Computed values

WTi2VC4 (space group C2/m) was studied in PET-OMAD-S (machine-learned potential), where its shear modulus (Hill average) equals 169.1 GPa, its Young's modulus (Hill average) equals 421.0 GPa, its Poisson's ratio (Hill average) equals 0.245, its longitudinal speed of sound in a polycrystal equals 7.843 km/s, its transverse speed of sound in a polycrystal equals 4.560 km/s and its elastic Debye temperature equals 707.2 K.

Within PBEsol, Ti replacing Hf (site 2 of 3) in Hf6C5 (space group R-3m) (1 in 18) is found to have a density of states within about 0.4 eV of the Fermi level of 0.373 states/eV per atom.

K2P3 (space group Fddd) was studied in DD-r2SCANH, where its calculated widest gap near the Fermi level equals 2.386 eV and its calculated gap between filled and empty levels equals 2.386 eV.

A (110)-oriented surface of Ir2PdGa3 (space group P4/mmm) (6.2 Å film) was studied in PBEsol, where its surface energy equals 1.63 J/m2.